DFT results

At the ωB97M-V/C-PCM//B3LYP-D4 level, the aqueous cleavage of the Si-N bond of SiCl(OH)2-NHSiH3 (a cluster model of nitride with leftover Cl) by H3PO4 (1 M etchant, 3 more waters treated explicitly, associative channel) (remark: this method missed its lab check) shows a Gibbs energy of the reactant complex relative to the separated reactants (25 °C) of 14.4 kJ/mol, a Gibbs energy of the first transition state relative to the separated reactants (Si-O forms, 25 °C) of 35.1 kJ/mol, a Gibbs energy of the first intermediate relative to the separated reactants (adduct, 25 °C) of 12.7 kJ/mol, a Gibbs energy of the second transition state relative to the separated reactants (2 H transfers, 25 °C) of 21.6 kJ/mol, a Gibbs energy of the second intermediate relative to the separated reactants (adduct, 25 °C) of 4.5 kJ/mol and a Gibbs energy of the third transition state relative to the separated reactants (Si-N breaks, 25 °C) of 23.9 kJ/mol.
At the r²SCAN-D4/SMD//B3LYP-D4 level, the aqueous cleavage of the Zn-O bond of Zn(OH)(H2O)2-OGa(OH)2(H2O) (a cluster model of an oxide of In, Ga, Zn or Sn, such as IGZO or ITO) by water (+3 explicit H2O, pure H2O, hydrolysis) (remark: this method missed its lab check; includes the metal's uptake of water; the metal may hold too few waters; forms with a further bridge, which can be much lower, were left out) shows a Gibbs energy of the reactant complex relative to the separated reactants (25 °C) of -14.8 kJ/mol, a Gibbs energy of the transition state relative to the separated reactants (Zn-O breaks, 25 °C) of 17.8 kJ/mol and a Gibbs energy of the product complex relative to the separated reactants (25 °C) of -0.6 kJ/mol.
According to LC-ωPBE-D3(BJ)/SMD//B3LYP-D4, the silicon nitride wet-etch step in which aqueous HF with acetic acid breaks the Si-N bond of the model cluster Si(NH$_{2}$)$_{2}$(OH)-NHSiH$_{3}$ (extra explicit H2O: 3, etchant: 1 mol/L, preassociated, mechanism: associative) (remark: this method missed its lab check) has a Gibbs energy of the reactant complex relative to the separated reactants (25 °C) of -26.8 kJ/mol, a Gibbs energy of the first transition state relative to the separated reactants (Si-F forms, 25 °C) of -4.3 kJ/mol, a Gibbs energy of the first intermediate relative to the separated reactants (adduct, 25 °C) of -49.5 kJ/mol, a Gibbs energy of the second intermediate relative to the separated reactants (adduct, 25 °C) of -70.9 kJ/mol, a Gibbs energy of the third transition state relative to the separated reactants (Si-O forms, 25 °C) of -39.5 kJ/mol and a Gibbs energy of the third intermediate relative to the separated reactants (adduct, 25 °C) of -62.5 kJ/mol.
According to PBE0-D3(BJ)/SMD//B3LYP-D4, the aqueous cleavage of the Zn-O bond of Zn(OH)(H2O)2-OGa(OH)2(H2O) (a cluster model of an oxide of In, Ga, Zn or Sn, such as IGZO or ITO) by oxalic acid (3 additional explicit H₂O, etchant at 1 mol L⁻¹, path starting with binding of the new group at the metal center) (remark: this method missed its lab check; includes the metal's uptake of water; the metal may hold too few waters; forms with a further bridge, which can be much lower, were left out) has a Gibbs energy of the reactant complex relative to the separated reactants (25 °C) of -49.1 kJ/mol, a Gibbs energy of the first transition state relative to the separated reactants (Zn-O forms, 25 °C) of -35.0 kJ/mol, a Gibbs energy of the first intermediate relative to the separated reactants (with the bond whole and a new group other than water on the metal, 25 °C) of -58.6 kJ/mol, a Gibbs energy of the second transition state relative to the separated reactants (Zn-O forms, 25 °C) of -41.5 kJ/mol, a Gibbs energy of the second intermediate relative to the separated reactants (with the bond whole and a new group other than water on the metal, 25 °C) of -60.3 kJ/mol and a Gibbs energy of the third intermediate relative to the separated reactants (with the bond whole and a new group other than water on the metal, 25 °C) of -71.0 kJ/mol.
According to ωB97M-V/SMD//B3LYP-D4, Si–Si bond cleavage by aqueous F⁻ at the (100)-like SiHF-Si edge site of the H-terminated Si10 cage cluster (1 M etchant, 3 more waters treated explicitly, associative channel) (remark: this method missed its lab check) has a Gibbs energy of the reactant complex relative to the separated reactants (25 °C) of 34.4 kJ/mol, a Gibbs energy of the first intermediate relative to the separated reactants (adduct, 25 °C) of 0.6 kJ/mol, a Gibbs energy of the second intermediate relative to the separated reactants (with the bond broken and a new group on the center, 25 °C) of 35.7 kJ/mol, a Gibbs energy of the third transition state relative to the separated reactants (Si-O forms, 25 °C) of 43.9 kJ/mol, a Gibbs energy of the third intermediate relative to the separated reactants (with the bond broken and a new group on the center, 25 °C) of 39.2 kJ/mol and a Gibbs energy of the fourth transition state relative to the separated reactants (H transfer, 25 °C) of 46.9 kJ/mol.
At the PBE0-D3(BJ)/SMD//B3LYP-D4 level, the aqueous oxidation of the Si-Si bond of Si(OH)-Si under the dimer of a nine-atom cage cut from Si(100) and capped with H (a cluster model of silicon) by HO2⁻ (explicit solvation by 3 extra waters, 1 molar etchant, oxidation in more than one elementary step) (remark: this method missed its lab check) shows a Gibbs energy of the reactant complex relative to the separated reactants (25 °C) of -21.4 kJ/mol, a Gibbs energy of the first transition state relative to the separated reactants (Si-O forms, 25 °C) of 17.6 kJ/mol, a Gibbs energy of the intermediate relative to the separated reactants (adduct, 25 °C) of -2.9 kJ/mol, a Gibbs energy of the second transition state relative to the separated reactants (Si-O forms, Si-Si breaks, O-O breaks and H transfer, 25 °C) of 8.4 kJ/mol and a Gibbs energy of the product complex relative to the separated reactants (25 °C) of -495.2 kJ/mol.
According to ωB97M-V/SMD//B3LYP-D4, the aqueous cleavage of the Si-O bond of Si(OSiH3)2F-OSiH3 (a cluster model of SiO2) by HCl (3 further explicit waters, etchant at 1 mol/L, its parts already together, associative path) (remark: this method missed its lab check) has a Gibbs energy of the reactant complex relative to the separated reactants (25 °C) of 22.5 kJ/mol, a Gibbs energy of the intermediate relative to the separated reactants (adduct, 25 °C) of 76.4 kJ/mol, a Gibbs energy of the second transition state relative to the separated reactants (Si-O breaks and H transfer, 25 °C) of 87.9 kJ/mol and a Gibbs energy of the product complex relative to the separated reactants (25 °C) of 77.5 kJ/mol.
According to r²SCAN-D4/SMD//B3LYP-D4, Ge-Si bond breaking by OH⁻(aq) in SiGe modeled as a Ge(SiH$_{3}$)$_{2}$F-SiH$_{3}$ cluster (1 M etchant, 3 more waters treated explicitly, associative channel) (remark: this method missed its lab check) has a Gibbs energy of the reactant complex relative to the separated reactants (25 °C) of 16.2 kJ/mol, a Gibbs energy of the first transition state relative to the separated reactants (Ge-O forms and 2 H transfers, 25 °C) of 25.2 kJ/mol, a Gibbs energy of the first intermediate relative to the separated reactants (adduct, 25 °C) of -12.0 kJ/mol, a Gibbs energy of the second transition state relative to the separated reactants (Ge-Si breaks, 25 °C) of 108.6 kJ/mol, a Gibbs energy of the second intermediate relative to the separated reactants (with the bond broken and a new group on the center, 25 °C) of 81.4 kJ/mol and a Gibbs energy of the third transition state relative to the separated reactants (H transfer, 25 °C) of 76.6 kJ/mol.
At the ωB97M-V/SMD//B3LYP-D4 level, the aqueous cleavage of the Si-Ge bond of Si(OSiH3)(GeH3)2-GeH3 (a cluster model of SiGe under its native oxide) by F⁻ (1 M etchant, 3 more waters treated explicitly, associative channel) (remark: this method missed its lab check) shows a Gibbs energy of the reactant complex relative to the separated reactants (25 °C) of 36.2 kJ/mol, a Gibbs energy of the first transition state relative to the separated reactants (Si-F forms, 25 °C) of 64.5 kJ/mol, a Gibbs energy of the first intermediate relative to the separated reactants (adduct, 25 °C) of 36.5 kJ/mol, a Gibbs energy of the second intermediate relative to the separated reactants (with the bond broken and a new group on the center, 25 °C) of 35.8 kJ/mol, a Gibbs energy of the third transition state relative to the separated reactants (Si-O forms and H transfer, 25 °C) of 59.4 kJ/mol and a Gibbs energy of the product complex relative to the separated reactants (25 °C) of -48.5 kJ/mol.
According to DLPNO-CCSD(T)/CBS//B3LYP-D4 plus ωB97M-V/SMD solvation, the B-O bond-breaking reaction in wet etching of borosilicate glass (modeled as a B(OH)$_{2}$-OSi(OH)$_{3}$ cluster) by aqueous HF$_{2}$⁻ (1 M etchant, 3 more waters treated explicitly, associative channel) (remark: this method missed its lab check) has a Gibbs energy of the reactant complex relative to the separated reactants (25 °C) of 3.2 kJ/mol, a Gibbs energy of the first transition state relative to the separated reactants (B-F forms and H transfer, 25 °C) of 39.7 kJ/mol, a Gibbs energy of the first intermediate relative to the separated reactants (adduct, 25 °C) of 8.8 kJ/mol, a Gibbs energy of the second transition state relative to the separated reactants (H transfer, 25 °C) of 23.6 kJ/mol, a Gibbs energy of the second intermediate relative to the separated reactants (adduct, 25 °C) of 13.5 kJ/mol and a Gibbs energy of the third transition state relative to the separated reactants (B-O breaks and H transfer, 25 °C) of 37.5 kJ/mol.
At the PBE0-D3(BJ)/SMD//B3LYP-D4 level, the aqueous In–P oxidation reaction between Cl$_{2}$ and the In(OH)$_{2}$(H$_{2}$O)–PH$_{2}$ molecular cluster model of InP (explicit solvation by 3 extra waters, 1 molar etchant, oxidation in more than one elementary step) (remark: this method missed its lab check; includes the metal's uptake of water; the metal may hold too few waters) shows a Gibbs energy of the reactant complex relative to the separated reactants (25 °C) of -2.1 kJ/mol, a Gibbs energy of the intermediate relative to the separated reactants (with the bond whole and no new group other than water on the metal after the oxidant has split, 25 °C) of -226.9 kJ/mol, a Gibbs energy of the second transition state relative to the separated reactants (In-P breaks, 25 °C) of -219.3 kJ/mol and a Gibbs energy of the product complex relative to the separated reactants (25 °C) of -349.7 kJ/mol.
At the LC-ωPBE-D3(BJ)/SMD//B3LYP-D4 level, the aqueous reaction in which water splits the Si-O bond of the Ti-silicate cluster Si(OH)$_{3}$-OTi(OH)$_{3}$ (associative pathway in pure water, 3 extra explicit H2O) (remark: this method missed its lab check; includes the metal's uptake of water; the metal may hold too few waters; forms with a further bridge, which can be much lower, were left out) shows a Gibbs energy of the reactant complex relative to the separated reactants (25 °C) of 5.2 kJ/mol, a Gibbs energy of the intermediate relative to the separated reactants (adduct, 25 °C) of 63.7 kJ/mol and a Gibbs energy of the product complex relative to the separated reactants (25 °C) of 23.7 kJ/mol.
At the ωB97M-V/C-PCM//B3LYP-D4 level, the aqueous cleavage of the Si-H bond of Si(OSiH3)3-H (a cluster model of silicon's native oxide) by HO2⁻ (keeping its O-O bond) (3 further explicit waters, etchant at 1 mol/L, associative path) (remark: this method missed its lab check) shows a Gibbs energy of the reactant complex relative to the separated reactants (25 °C) of 31.4 kJ/mol, a Gibbs energy of the first transition state relative to the separated reactants (Si-O forms, 25 °C) of 39.5 kJ/mol, a Gibbs energy of the intermediate relative to the separated reactants (adduct, 25 °C) of -7.8 kJ/mol, a Gibbs energy of the second transition state relative to the separated reactants (Si-H breaks and H transfer, 25 °C) of 44.7 kJ/mol and a Gibbs energy of the product complex relative to the separated reactants (25 °C) of -77.5 kJ/mol.
At the r²SCAN-D4/SMD//B3LYP-D4 level, H$_{3}$PO$_{4}$ attack on cluster-modeled low-k organosilicate (Si(CH$_{3}$)$_{3}$-OSiH$_{3}$) in water with Si-O bond rupture (direct reaction in 1 M etchant without forming an adduct, 3 extra explicit solvent waters) (remark: this method missed its lab check) shows a Gibbs energy of the reactant complex relative to the separated reactants (25 °C) of 22.8 kJ/mol, a Gibbs energy of the transition state relative to the separated reactants (Si-O forms, Si-O breaks and 3 H transfers, 25 °C) of 103.8 kJ/mol and a Gibbs energy of the product complex relative to the separated reactants (25 °C) of 7.3 kJ/mol.
At the LC-ωPBE-D3(BJ)/SMD//B3LYP-D4 level, OH⁻-induced Si–O bond scission in Si(CH$_{3}$)$_{3}$–OSiH$_{3}$ (low-k OSG cluster model) in aqueous solution (1 M etchant, 3 more waters treated explicitly, associative channel) (remark: this method missed its lab check) shows a Gibbs energy of the reactant complex relative to the separated reactants (25 °C) of 38.3 kJ/mol, a Gibbs energy of the first transition state relative to the separated reactants (Si-O forms, 25 °C) of 80.1 kJ/mol, a Gibbs energy of the intermediate relative to the separated reactants (adduct, 25 °C) of 74.3 kJ/mol, a Gibbs energy of the second transition state relative to the separated reactants (Si-O breaks, 25 °C) of 77.5 kJ/mol and a Gibbs energy of the product complex relative to the separated reactants (25 °C) of 7.1 kJ/mol.
At the ωB97M-V/SMD//B3LYP-D4 level, the aqueous cleavage of the Si-O bond of Si(CH3)3-OSiH3 (a cluster model of a low-k organosilicate) by water (helped by H2PO4⁻) (3 further explicit waters, etchant at 1 mol/L, direct path with no adduct) (remark: this method missed its lab check) shows a Gibbs energy of the reactant complex relative to the separated reactants (25 °C) of 18.8 kJ/mol, a Gibbs energy of the transition state relative to the separated reactants (Si-O forms, Si-O breaks and 4 H transfers, 25 °C) of 128.6 kJ/mol and a Gibbs energy of the product complex relative to the separated reactants (25 °C) of 32.1 kJ/mol.
According to PBE0-D3(BJ)/SMD//B3LYP-D4, the aqueous cleavage of the Si-H bond of Si-H at a corner of a ten-atom cage cut from silicon and capped with H, as on a (111) face (a cluster model of silicon) by HF (3 further explicit waters, etchant at 1 mol/L, direct path with no adduct) (remark: this method missed its lab check) has a Gibbs energy of the reactant complex relative to the separated reactants (25 °C) of 26.0 kJ/mol, a Gibbs energy of the transition state relative to the separated reactants (Si-F forms, Si-H breaks and 3 H transfers, 25 °C) of 119.7 kJ/mol and a Gibbs energy of the product complex relative to the separated reactants (25 °C) of -9.4 kJ/mol.
According to PBE0-D3(BJ)/SMD//B3LYP-D4, the silicon nitride wet-etch step in which water, aided by H$_{3}$PO$_{4}$, cleaves the Si-N bond of the model cluster Si(OH)$_{3}$-NHSiH$_{3}$ in aqueous solution (1 M etchant, 3 more waters treated explicitly, associative channel) (remark: this method missed its lab check) has a Gibbs energy of the reactant complex relative to the separated reactants (25 °C) of 12.5 kJ/mol, a Gibbs energy of the first transition state relative to the separated reactants (Si-O forms, 25 °C) of 40.6 kJ/mol, a Gibbs energy of the first intermediate relative to the separated reactants (adduct, 25 °C) of 26.4 kJ/mol, a Gibbs energy of the second intermediate relative to the separated reactants (adduct, 25 °C) of 23.2 kJ/mol, a Gibbs energy of the third transition state relative to the separated reactants (Si-N breaks, 25 °C) of 32.2 kJ/mol and a Gibbs energy of the product complex relative to the separated reactants (25 °C) of -26.2 kJ/mol.
According to LC-ωPBE-D3(BJ)/SMD//B3LYP-D4, the reaction of the silicon oxynitride model cluster Si(NH$_{2}$)$_{2}$(OH)-OSiH$_{3}$ with aqueous OH⁻ to break the Si–O bond (1 M etchant, 3 more waters treated explicitly, associative channel) (remark: this method missed its lab check) has a Gibbs energy of the reactant complex relative to the separated reactants (25 °C) of -4.8 kJ/mol, a Gibbs energy of the first transition state relative to the separated reactants (Si-O forms and H transfer, 25 °C) of 55.8 kJ/mol, a Gibbs energy of the intermediate relative to the separated reactants (adduct, 25 °C) of 21.1 kJ/mol, a Gibbs energy of the second transition state relative to the separated reactants (Si-O breaks, 25 °C) of 41.0 kJ/mol and a Gibbs energy of the product complex relative to the separated reactants (25 °C) of 14.4 kJ/mol.
According to PBE0-D3(BJ)/SMD//B3LYP-D4, HCl-induced splitting of GeH$_{2}$(SiH$_{3}$)-SiH$_{3}$ (SiGe model cluster) at its Ge–Si bond under aqueous conditions (3 extra explicit H2O, [preassociated etchant] = 1 M, direct route, no adduct) (remark: this method missed its lab check) has a Gibbs energy of the reactant complex relative to the separated reactants (25 °C) of 29.8 kJ/mol, a Gibbs energy of the transition state relative to the separated reactants (Ge-Cl forms, Ge-Si breaks and H transfer, 25 °C) of 151.7 kJ/mol and a Gibbs energy of the product complex relative to the separated reactants (25 °C) of 21.2 kJ/mol.
According to r²SCAN-D4/SMD//B3LYP-D4, the aqueous cleavage of the Si-O bond of Si(OH)-O at a corner of the prism Si6O9, on the edge between its two triangles, whose other corners bear H (a cluster model of SiO2) by water (helped by H3PO4) (1 M etchant, 3 more waters treated explicitly, associative channel) (remark: this method missed its lab check) has a Gibbs energy of the reactant complex relative to the separated reactants (25 °C) of 13.5 kJ/mol, a Gibbs energy of the first transition state relative to the separated reactants (Si-O forms, 25 °C) of 57.7 kJ/mol, a Gibbs energy of the first intermediate relative to the separated reactants (adduct, 25 °C) of 44.1 kJ/mol, a Gibbs energy of the second transition state relative to the separated reactants (2 H transfers, 25 °C) of 58.2 kJ/mol, a Gibbs energy of the second intermediate relative to the separated reactants (adduct, 25 °C) of 61.2 kJ/mol and a Gibbs energy of the third transition state relative to the separated reactants (Si-O breaks and 3 H transfers, 25 °C) of 85.8 kJ/mol.
According to ωB97M-V/C-PCM//B3LYP-D4, neutral Si–N hydrolysis of SiF$_{3}$-N(SiH$_{3}$)$_{2}$ (Si3N4 cluster model) in water (associative pathway in pure water, 3 extra explicit H2O) (remark: this method missed its lab check) has a Gibbs energy of the reactant complex relative to the separated reactants (25 °C) of 27.2 kJ/mol, a Gibbs energy of the first intermediate relative to the separated reactants (adduct, 25 °C) of 20.5 kJ/mol, a Gibbs energy of the second transition state relative to the separated reactants (H transfer, 25 °C) of 42.5 kJ/mol, a Gibbs energy of the second intermediate relative to the separated reactants (adduct, 25 °C) of 4.2 kJ/mol, a Gibbs energy of the third transition state relative to the separated reactants (Si-N breaks, 25 °C) of 11.9 kJ/mol and a Gibbs energy of the product complex relative to the separated reactants (25 °C) of -20.9 kJ/mol.
At the r²SCAN-D4/SMD//B3LYP-D4 level, Ge–Ge scission by F⁻ in aqueous media (germanium modeled as the Ge(GeH$_{3}$)F$_{2}$–GeH$_{3}$ cluster) (1 M etchant, 3 more waters treated explicitly, associative channel) (remark: this method missed its lab check) shows a Gibbs energy of the reactant complex relative to the separated reactants (25 °C) of 27.5 kJ/mol, a Gibbs energy of the first intermediate relative to the separated reactants (adduct, 25 °C) of 8.4 kJ/mol, a Gibbs energy of the second transition state relative to the separated reactants (Ge-O forms, 25 °C) of 56.2 kJ/mol, a Gibbs energy of the second intermediate relative to the separated reactants (adduct, 25 °C) of 50.5 kJ/mol, a Gibbs energy of the third transition state relative to the separated reactants (Ge-Ge breaks, 25 °C) of 117.2 kJ/mol and a Gibbs energy of the third intermediate relative to the separated reactants (with the bond broken and a new group on the center, 25 °C) of 103.0 kJ/mol.
At the ωB97M-V/C-PCM//B3LYP-D4 level, the Si–O bond-breaking reaction with two HF in aqueous etching of SiO$_{2}$, modeled by the Si(OSiH$_{3}$)$_{3}$-OH cluster (extra explicit H2O: 3, etchant: 1 mol/L, preassociated, mechanism: associative) (remark: this method missed its lab check) shows a Gibbs energy of the reactant complex relative to the separated reactants (25 °C) of 37.8 kJ/mol, a Gibbs energy of the first transition state relative to the separated reactants (Si-F forms, 25 °C) of 76.6 kJ/mol, a Gibbs energy of the first intermediate relative to the separated reactants (adduct, 25 °C) of 62.7 kJ/mol, a Gibbs energy of the second transition state relative to the separated reactants (2 H transfers, 25 °C) of 61.9 kJ/mol, a Gibbs energy of the second intermediate relative to the separated reactants (adduct, 25 °C) of 36.8 kJ/mol and a Gibbs energy of the third transition state relative to the separated reactants (Si-O breaks, 25 °C) of 41.7 kJ/mol.
At the ωB97M-V/SMD//B3LYP-D4 level, Si-O cleavage by aqueous HO$_{2}$⁻ (O-O bond preserved) in a Si(OSiH$_{3}$)F$_{2}$-OSiH$_{3}$ cluster representing SiO$_{2}$ (1 M etchant, 3 more waters treated explicitly, associative channel) (remark: this method missed its lab check) shows a Gibbs energy of the reactant complex relative to the separated reactants (25 °C) of 22.3 kJ/mol, a Gibbs energy of the first intermediate relative to the separated reactants (adduct, 25 °C) of -34.3 kJ/mol, a Gibbs energy of the second transition state relative to the separated reactants (Si-O forms, 25 °C) of -9.8 kJ/mol, a Gibbs energy of the second intermediate relative to the separated reactants (adduct, 25 °C) of -10.6 kJ/mol, a Gibbs energy of the third transition state relative to the separated reactants (3 H transfers, 25 °C) of 24.5 kJ/mol and a Gibbs energy of the third intermediate relative to the separated reactants (adduct, 25 °C) of 5.8 kJ/mol.
At the PBE0-D3(BJ)/SMD//B3LYP-D4 level, the aqueous cleavage of the Ti-N bond of Ti(OOH)(OH)2-NHTi(OH)3 (a cluster model of titanium nitride in peroxide) by H2O2 (keeping its O-O bond) (3 additional explicit H₂O, etchant at 1 mol L⁻¹, path starting with binding of the new group at the metal center) (remark: this method missed its lab check; includes the metal's uptake of water; the metal may hold too few waters; forms with a further bridge, which can be much lower, were left out) shows a Gibbs energy of the reactant complex relative to the separated reactants (25 °C) of 1.2 kJ/mol, a Gibbs energy of the first transition state relative to the separated reactants (Ti-O forms, 25 °C) of 17.5 kJ/mol, a Gibbs energy of the intermediate relative to the separated reactants (with the bond whole and a new group other than water on the metal, 25 °C) of 4.9 kJ/mol, a Gibbs energy of the second transition state relative to the separated reactants (Ti-N breaks, 25 °C) of 63.9 kJ/mol and a Gibbs energy of the product complex relative to the separated reactants (25 °C) of -59.9 kJ/mol.
At the LC-ωPBE-D3(BJ)/SMD//B3LYP-D4 level, bond-breaking attack by two HF on the Si–C bond of the low-k SiOCH model cluster SiF$_{3}$–CH$_{3}$ in water (extra explicit H2O: 3, etchant: 1 mol/L, preassociated, mechanism: associative) (remark: this method missed its lab check) shows a Gibbs energy of the reactant complex relative to the separated reactants (25 °C) of 30.3 kJ/mol, a Gibbs energy of the first transition state relative to the separated reactants (Si-F forms and H transfer, 25 °C) of 47.3 kJ/mol, a Gibbs energy of the intermediate relative to the separated reactants (adduct, 25 °C) of 39.9 kJ/mol, a Gibbs energy of the second transition state relative to the separated reactants (Si-F forms, Si-C breaks and H transfer, 25 °C) of 143.7 kJ/mol and a Gibbs energy of the product complex relative to the separated reactants (25 °C) of -80.3 kJ/mol.
At the ωB97M-V/C-PCM//B3LYP-D4 level, the breaking of the germanium–oxygen bond of Ge(OH)$_{3}$-OSiH$_{3}$, a cluster mimicking the oxide formed from SiGe, by the F⁻ ion in water (1 M etchant, 3 more waters treated explicitly, associative channel) (remark: this method missed its lab check) shows a Gibbs energy of the reactant complex relative to the separated reactants (25 °C) of 1.0 kJ/mol, a Gibbs energy of the first transition state relative to the separated reactants (Ge-F forms, 25 °C) of 9.8 kJ/mol, a Gibbs energy of the intermediate relative to the separated reactants (adduct, 25 °C) of -9.7 kJ/mol, a Gibbs energy of the second transition state relative to the separated reactants (Ge-O breaks, 25 °C) of 42.7 kJ/mol and a Gibbs energy of the product complex relative to the separated reactants (25 °C) of 6.4 kJ/mol.
At the LC-ωPBE-D3(BJ)/SMD//B3LYP-D4 level, Si–Si bond cleavage in the SiGeSn cluster model Si(SiH$_{3}$)(SnH$_{3}$)(OH)-SiH$_{3}$ by HF$_{2}$⁻ in aqueous solution (1 M etchant, 3 more waters treated explicitly, associative channel) (remark: this method missed its lab check) shows a Gibbs energy of the reactant complex relative to the separated reactants (25 °C) of 21.3 kJ/mol, a Gibbs energy of the first transition state relative to the separated reactants (Si-F forms, 25 °C) of 58.9 kJ/mol, a Gibbs energy of the intermediate relative to the separated reactants (adduct, 25 °C) of 43.0 kJ/mol, a Gibbs energy of the second transition state relative to the separated reactants (Si-Si breaks and 2 H transfers, 25 °C) of 105.5 kJ/mol and a Gibbs energy of the product complex relative to the separated reactants (25 °C) of -63.0 kJ/mol.
At the LC-ωPBE-D3(BJ)/SMD//B3LYP-D4 level, Ge-H bond cleavage in Ge(SiH$_{3}$)F$_{2}$-H (SiGe cluster model) by aqueous HF (1 M etchant, 3 more waters treated explicitly, associative channel) (remark: this method missed its lab check) shows a Gibbs energy of the reactant complex relative to the separated reactants (25 °C) of 22.5 kJ/mol, a Gibbs energy of the first transition state relative to the separated reactants (Ge-F forms and H transfer, 25 °C) of 23.5 kJ/mol, a Gibbs energy of the intermediate relative to the separated reactants (adduct, 25 °C) of 22.3 kJ/mol, a Gibbs energy of the second transition state relative to the separated reactants (Ge-H breaks and H transfer, 25 °C) of 126.6 kJ/mol and a Gibbs energy of the product complex relative to the separated reactants (25 °C) of 0.9 kJ/mol.
According to LC-ωPBE-D3(BJ)/SMD//B3LYP-D4, the aqueous oxidation of the Si-Si bond of Si(GeH3)2(OH)-SiH3 (a cluster model of SiGe) by HO2⁻ (explicit solvation by 3 extra waters, 1 molar etchant, oxidation in more than one elementary step) (remark: this method missed its lab check) has a Gibbs energy of the reactant complex relative to the separated reactants (25 °C) of -16.2 kJ/mol, a Gibbs energy of the first transition state relative to the separated reactants (Si-O forms, 25 °C) of 26.8 kJ/mol, a Gibbs energy of the intermediate relative to the separated reactants (adduct, 25 °C) of 14.6 kJ/mol, a Gibbs energy of the second transition state relative to the separated reactants (Si-O forms, Si-Si breaks, O-O breaks and 2 H transfers, 25 °C) of 56.5 kJ/mol and a Gibbs energy of the product complex relative to the separated reactants (25 °C) of -523.6 kJ/mol.
At the r²SCAN-D4/SMD//B3LYP-D4 level, OH⁻-induced Si–C bond scission in Si(OSiH$_{3}$)$_{3}$–CH$_{3}$ (low-k OSG cluster model) in aqueous solution (1 M etchant, 3 more waters treated explicitly, associative channel) (remark: this method missed its lab check) shows a Gibbs energy of the reactant complex relative to the separated reactants (25 °C) of 36.6 kJ/mol, a Gibbs energy of the first transition state relative to the separated reactants (Si-O forms, 25 °C) of 57.8 kJ/mol, a Gibbs energy of the intermediate relative to the separated reactants (adduct, 25 °C) of 23.6 kJ/mol, a Gibbs energy of the second transition state relative to the separated reactants (Si-C breaks and H transfer, 25 °C) of 130.5 kJ/mol and a Gibbs energy of the product complex relative to the separated reactants (25 °C) of -107.0 kJ/mol.